Computed values

DFT-PBEsol gives In3AsSb2 (space group Imm2, #44) a lowest zone-centre optic mode frequency (negative when imaginary) of 38.45 cm-1.
DFT-PBEsol predicts that Cu3Sn (space group P63/mmc, #194) (-1.5% strain applied along the [1-100] axis) has a lowest zone-centre optic mode frequency (negative when imaginary) of 85.91 cm-1.
DFT-r2SCAN gives magnesium sulfide (space group P3m1, #156) (+2% (0001) biaxial strain) a lowest zone-centre optic mode frequency (negative when imaginary) of 39.24 cm-1, a mean electronic dielectric constant ε∞ of 3.759, an orientationally averaged refractive index in the long-wavelength limit of 1.939 and a Δn (ne − no) of -0.001. Experimentally, unstrained MgS (Fm-3m) has a refractive index of 2.268 (at 589 nm, 298 K). Experimentally, unstrained MgS (rock-salt, Fm-3m) has an electronic permittivity of 5.11.
MACE-MPA-0 (machine-learned potential) predicts that Mg2H2GeO5 (space group Imm2, #44) has a lowest zone-centre optic mode frequency (negative when imaginary) of 74.34 cm-1.
MACE-MPA-0 (machine-learned potential) predicts that ordered Ba0.5Sr0.5NbO3 (space group P4/mmm, #123) has a lowest zone-centre optic mode frequency (negative when imaginary) of 40.28 cm-1.
DFT-PBEsol predicts that ordered Si0.5Ge0.5 (space group P3m1, #156) ([11-20] axis strained by +3.6%, remaining dimensions unchanged) has a lowest zone-centre optic mode frequency (negative when imaginary) of 52.89 cm-1.
DFT-PBE predicts that K3AgCr2O8 (space group P-3m1, #164) has a lowest zone-centre optic mode frequency (negative when imaginary) of 14.16 cm-1, a mean electronic dielectric constant ε∞ of 3.568, an orientationally averaged refractive index in the long-wavelength limit of 1.889 and a Δn (ne − no) of -0.075.
rev-vdW-DF2 gives hexagonal WC (space group P-6m2) a lowest zone-centre optic mode frequency (negative when imaginary) of 587.1 cm-1.
MACE-MPA-0 (machine-learned potential) gives ferroelectric LiNbO3 (space group R3c) a lowest zone-centre optic mode frequency (negative when imaginary) of 128.6 cm-1.
DFT-PBEsol gives rock-salt cesium iodide (-3% (001) biaxial strain) a lowest zone-centre optic mode frequency (negative when imaginary) of 55.27 cm-1.
DFT (LDA) gives TiCu (space group P4/nmm, #129) a lowest zone-centre optic mode frequency (negative when imaginary) of 187.7 cm-1.
optB88-vdW gives TiSnTe4 (space group P2/m, #10) a lowest zone-centre optic mode frequency (negative when imaginary) of 42.62 cm-1.
CHGNet 0.3.0 (machine-learned potential) gives BaCoCO2 (space group P4/mmm, #123) a lowest zone-centre optic mode frequency (negative when imaginary) of -501.4 cm-1.
PET-OMAD-S (machine-learned potential) predicts that Sn2CGe (space group P-4m2, #115) has a lowest zone-centre optic mode frequency (negative when imaginary) of 80.87 cm-1.
DFT (LDA) predicts that GeBi2S4 (space group R-3m, #166) (remark: doubtful: it relaxed to a cell whose proportions differ from the given one's by over 8%) has a lowest zone-centre optic mode frequency (negative when imaginary) of 25.43 cm-1.
PBE+D3(BJ) predicts that ordered Mg0.5Zn0.5Cl2 (space group C2/m, #12) ((100) plane strained biaxially by +1.6%, remaining dimensions unchanged) has a lowest zone-centre optic mode frequency (negative when imaginary) of 87.22 cm-1.